At the PBEsol+SOC level, BeMg3SeTeS2 (Cm, No. 8) (-0.8% uniaxial strain along [010]) shows a calculated VBM–CBM gap of 2.24 eV.
According to HISS+SOC, SnPt2S2Te4 (C2/m) has a calculated VBM–CBM gap of 0.00 eV.